DFT results

crystal; space group; system; functional; remark; result
atomic Cl adsorbed on hydroxylated MgO(111), with 13.1 bridging OH per nm²; -; coverage 1.09 per nm²; r2SCAN+rVV10; the gap nearly closes, so it's sensitive to the cell and method; "ΔE_c,nl on adsorption (nonlocal dispersion term) -0.09 eV; ΔZPE_ads 0.02 eV; highest-frequency harmonic mode of the adsorbate 143 cm-1"
3C-silicon carbide; F-43m; iron substitutional on carbon, in the growth that favours it most, with chemical potentials relative to the elements of -0.17 eV for Fe and -0.22 eV for C; r2SCAN with HSE06 band edges; not checked against measurements; "formation energy in the +2 charge state with the Fermi level at the valence band maximum 2.73 eV; formation energy in the +1 charge state with the Fermi level at the valence band maximum 3.80 eV; formation energy in the 0 charge state with the Fermi level at the valence band maximum 5.53 eV; defect formation energy at mid-gap 4.91 eV"
gaseous Hf(OEt)4; -; name: tetraethoxohafnium; ωB97X-D3(BJ); -; "charge on the Hf atom from Hirshfeld population analysis (HPA) 0.85 e; Hirshfeld charge on each ethoxo ligand -0.21 e"
amorphous Si2N2O with surface coverages of 1.7 nm⁻² for NH2, 3.4 nm⁻² for OH and 3.4 nm⁻² for NH; -; reaction O-H* + SiH3Me → O-SiH2Me* + H2 (SiH3Me = methylsilane), 1.18 nm² cell, gas at 10 Pa; transition-state theory on HSE06-D3(BJ)//r2SCAN+rVV10; "r2SCAN+rVV10 missed its lab check on sticking probabilities; its edge-sharing tetrahedra may be unusually reactive; one patch of a glass that a learned potential made; the slab has a lower form"; "log10 of the net rate per site in s⁻¹ at 150 °C, ignoring competing reactions -9.9; log10 of the net rate per site in s⁻¹ at 250 °C, ignoring competing reactions -7.9; log10 of the net rate per site in s⁻¹ at 350 °C, ignoring competing reactions -6.5; log10 of the net rate per site in s⁻¹ at 450 °C, ignoring competing reactions -5.5"